Simulation summary

| Crystal | Case | Functional | Remark | 0 K bond dissociation energy [eV] |
|---|---|---|---|---|
| the gas-phase dissociation HfCpF3 → HfF3 + Cp | - | B2GP-PLYP-D3(BJ)//ωB97X-D3(BJ) | not checked against measurements | 4.48 |
| ClOF → ClO + F (gas phase) | - | CCSD(T)//ωB97X-D3(BJ) | not checked against measurements | 1.54 |
| gas-phase dissociation BCl2(NMe3) → BCl2 + NMe3 | - | ωB97M-V//ωB97X-D3(BJ) | not checked against measurements | 1.43 |
| vapor-phase GaF3(CO) splitting into neutral GaF3 and CO fragments | - | B2GP-PLYP-D3(BJ)//ωB97X-D3(BJ) | not checked against measurements | 0.54 |
| vapor-phase GeCl3(OH) splitting into neutral GeCl3 and OH fragments | - | CCSD(T)//ωB97X-D3(BJ) | not checked against measurements | 4.28 |
| the gas-phase dissociation RhCp(NMe3) → Rh(NMe3) + Cp | - | r²SCAN-D4//ωB97X-D3(BJ) | not checked against measurements | 3.55 |
| gas-phase dissociation Ir(Me-amd)(CO) → Ir(CO) + Me-amd | Me-amd: N,N'-dimethylacetamidinato | ωB97M-V//ωB97X-D3(BJ) | not checked against measurements | 3.44 |
| the gas-phase dissociation Mo(O)HCl → Mo(O)H + Cl | - | CCSD(T)//ωB97X-D3(BJ) | not checked against measurements; some of this molecule's thresholds have a large triples correction | 4.68 |
| the gas-phase dissociation GaMe(vinyl) → GaMe + C2H3 | - | r²SCAN-D4//ωB97X-D3(BJ) | not checked against measurements | 1.76 |
| the gas-phase dissociation InMe2(nBu) → InMe(nBu) + CH3 | - | ωB97M-V//ωB97X-D3(BJ) | not checked against measurements | 2.76 |
| Ta(SiH3)F4 → Ta(SiH3)F3 + F (gas phase) | - | PBE0-D3(BJ)//ωB97X-D3(BJ) | not checked against measurements | 5.86 |
| vapor-phase W(CO)4(N2) splitting into neutral W(CO)3(N2) and CO fragments | - | B2GP-PLYP-D3(BJ)//ωB97X-D3(BJ) | not checked against measurements | 1.97 |
| the gas-phase dissociation Hf(SiMe3)(OMe)3 → Hf(SiMe3)(OMe)2 + OCH3 | - | B2GP-PLYP-D3(BJ)//ωB97X-D3(BJ) | not checked against measurements | 5.60 |
| gas-phase dissociation GeMe(OMe) → Ge(OMe) + CH3 | - | B2GP-PLYP-D3(BJ)//ωB97X-D3(BJ) | not checked against measurements | 2.75 |
| gas-phase dissociation Ti(iPr)(OMe)3 → Ti(OMe)3 + iPr | - | ωB97M-V//ωB97X-D3(BJ) | not checked against measurements | 2.01 |
| gas-phase dissociation SiMe(NEt2) → SiMe + NEt2 | - | ωB97M-V//ωB97X-D3(BJ) | not checked against measurements | 4.01 |